We ran r2SCAN on a random alloy of Mg0.9Zn0.1SiAs2 (space group I-42d) and found that its formation enthalpy is -0.40 eV atom⁻¹.
When a neutral Ca vacancy in Ca3Pd (space group Pnma) (site 8d at 0.17 0.07 0.67, Ca-rich) is calculated with r2SCAN, the formation enthalpy is 1.47 eV.
When P incorporated on the As sublattice (PAs) in GeSi2As3 (space group C2/m, monoclinic) (4i site at (0.33, 0, 0.33), under the growth conditions most favorable for the defect) is calculated with r2SCAN+rVV10 with HSE06 band edges, the defect formation energy with EF halfway between the VBM and CBM is -0.05 eV.
We ran r2SCAN on a neutral vacant Mg site (VMg) in sodium magnesium hydride (NaMgH3) (space group Pnma, orthorhombic) (magnesium chemical potential at its upper limit) and found that its change in net magnetic moment is 0.0 μ_B.
When gold dissolved at low concentration in Ta3S2 (space group Aem2, orthorhombic) is calculated with r2SCAN (remark: it replaces S; with a chemical potential of -2.18 eV for the replaced atom), the enthalpy of solution from the pure element is 0.95 eV.
When a native N interstitial (N_i) in magnesium germanium nitride (MgGeN2) (space group Cm, monoclinic) is calculated with r2SCAN with HSE06 band edges, the charge-state transition level (2+/+) referenced to the VBM is 0.27 eV, the charge-state transition level (2+/+) under the CBM is 2.49 eV, the charge-state transition level (0/-) referenced to the VBM is 1.94 eV and the charge-state transition level (0/-) under the CBM is 0.82 eV.
When a (0001) slab of BiScS2 (space group R-3m, rhombohedral) (Bi termination above S) is calculated with r2SCAN, the work function is 2.98 eV.
We ran r2SCAN with HSE06 band edges on F incorporated on the S sublattice (FS) in diyttrium trisulfide (Y2S3) (space group Pnma, orthorhombic) (4c (0.27, 0.25, 0.19)) and found that its charge-state transition level (+/0) referenced to the VBM is 1.43 eV and its charge-state transition level (+/0) under the CBM is 0.02 eV.
When a (0 0 1) slab of KBaAsO4 (space group Pnma, orthorhombic) (Ba termination above 2 O, from the bulk band edges) is calculated with r2SCAN, the VBM depth below vacuum is 5.04 eV.
When interstitial vanadium diffusion in zinc-blende indium monophosphide (space group F-43m, cubic) (q=+3, unpaired electrons: 2) is calculated with r2SCAN (remark: The program warned of excitonic_instability at the lowest form or on the highest hop, so an electronic state may not be the lowest), the 3D migration barrier is 1.23 eV.
When Rb on Sm's site in RbSmO2 (space group R-3m) is calculated with r2SCAN with HSE06 band edges (remark: further charges may be stable), the emission FWHM at 300 K for electron capture in charge state -1 is 0.57 eV.
We ran HSE06 on the O-P pair (OC–PC) in cubic diamond (carbon) and found that its complex binding energy for Fermi level at the valence band maximum (energy released on pairing) is -0.65 eV, its complex binding energy for Fermi level in the middle of the gap (energy released on pairing) is 1.65 eV, its complex binding energy for Fermi level at the conduction band minimum (energy released on pairing) is 5.16 eV and its complex binding energy for neutral defects (energy released on pairing) is 3.79 eV.
When Ni incorporated on the Bi sublattice (NiBi) in α-NaFeO2-type potassium bismuth disulfide is calculated with HSE06, the charge-state transition level (3+/2+) referenced to the VBM is 0.02 eV, the charge-state transition level (3+/2+) under the CBM is 2.12 eV, the charge-state transition level (2+/-) referenced to the VBM is 0.66 eV and the charge-state transition level (2+/-) under the CBM is 1.48 eV.
We ran r2SCAN on the (100) surface of FeIr7 (space group Fm-3m) (ending in 4 Ir over FeIr3) and found that its work function is 5.56 eV.
When N incorporated on the Se sublattice (NSe) in Al2TeSe2 (space group I41md, tetragonal) is calculated with r2SCAN+rVV10 with HSE06 band edges (remark: further charges may be stable), the charge-state transition level (0/-) referenced to the VBM is 0.69 eV and the charge-state transition level (0/-) under the CBM is 2.60 eV.
When a (10-11) slab of CaAuAl4Ge2 (space group R-3m, rhombohedral) (Al termination above Ge) is calculated with r2SCAN, the work function is 4.78 eV.